Calculated properties

Q: What does harmonic transition-state theory on RPBE//rev-vdW-DF2 give for the reaction Al(N(CH3)2)Cl2* → AlCl2* + N(CH3)2* on Al/Ru-terminated RuAl(110)?
A: The log10(kf/s⁻¹) at 200 °C is 5.4, the log10(kf/s⁻¹) at 300 °C is 6.7, the log10(kf/s⁻¹) at 400 °C is 7.6, the common logarithm of the rate constant of the back reaction in s⁻¹ per site, at 300 °C and unit coverages is 10.2 and the log10 of the reactive uptake coefficient per gas-surface collision at T = 300 °C is -1.9.

Q: What does PBEsol at r2SCAN's lattice give for the P-Ga pair (P(N)–Ga(i)) in alpha-GaN (charge +1, C1 symmetry, local vibrational mode: the 2nd highest of 4 found about its light atoms, in a phonon gap) (remark: its lab check passed, but had no case like this)?
A: The harm. freq. is 410 cm⁻¹.

Q: What does r2SCAN+rVV10 give for the reaction O-Sn(iPr)(NMe2)2* + H2O → O-Sn(iPr)(NMe2)(OH)* + HNMe2 (co-reactant's ligand exchange; following O-H* + Sn(iPr)(NMe2)3 → O-Sn(iPr)(NMe2)2* + HNMe2; the grafted Sn is bonded to one O of the surface) on hydroxylated rutile SnO2(110), with 4.7 terminal OH and 4.7 bridging OH per nm² (1.29 nm² cell) (remark: this method missed its lab check on barriers; a lower path may exist; other bonds change too; sensitive to the slab's thickness)?
A: The Ea,rev (from adsorbed products) is 0.73 eV and the overall barrier height, largest energy difference between any state and a later, higher one, counting desorption is 0.77 eV.

Q: What does r2SCAN+rVV10 give for HCOOH adsorbed on Ge(100)-(2×1), with one Cl on each dimer atom (coverage 0.78 per nm², intact)?
A: The surface deformation energy is 0.20 eV, the energy cost of distorting the adsorbate from its free geometry to its adsorbed geometry is 0.04 eV, the interaction energy of adsorbate and substrate frozen in their adsorbed geometries is -0.77 eV, the nonlocal correlation contribution to the adsorption energy (dispersion) is -0.23 eV, the change in zero-point energy upon adsorption is 0.04 eV and the ω_max of the adsorbate (harmonic) is 3441 cm⁻¹.

Task: estimate the PBEsol ΔSCF on r2SCAN+rVV10 geometries result for a C atom (in C11H25HfN3; bonded to 3 H and N; C-N 1.45 Å; one of 5 alike) of reacted HfCp(NMe2)3 (turned into C11H25HfN3 (with H2 from the slab, on O)) on (010) β-Ga2O3 hydroxylated to 5.8 bridging and 5.8 terminal OH/nm² (coverage 0.73 per nm²) (remark: its lab check passed, but had no case like this; other products may be lower).
Answer: C 1s core ionization energy (relative to the vacuum level of the surface with no adsorbate, calibrated using one experimental peak) 290.88 eV

Q: What does r2SCAN with semicore states give for a Zn atom (bonded to 4 O at 1.89 to 2.08 Å) in amorphous Ga-Zn oxide (Ga:Zn = 5:1) (defect-free, quenched sample 8) (remark: such values missed their lab check; a learned potential made the glass)?
A: The C_Q(⁶⁷Zn) is -27.4 MHz.

Q: What does harmonic transition-state theory on rev-vdW-DF2 give for N2H4* → 2 NH2* on Mo(110) with 2.3 EtCp/nm² preadsorbed (1.75 nm² cell) (remark: this method missed its lab check on clean surfaces' barriers; any barrier to entering the layer is left out)?
A: The log10(reaction probability per collision from the gas) at 300 °C, site blocking by the layer ignored is 0.0.

Task: estimate the rev-vdW-DF2 result for an ordered monolayer of the alcohol C10H5F17O (R-OH → RO* + ½ H2, R = 1H,1H,2H,2H-perfluorodecyl) on bare Ir(111) (3.14 molecules per nm², 2 per cell) (remark: this kind of calculation missed its lab check; such changes were mostly too negative).
Answer: Φ_coated − Φ_uncoated 0.00 eV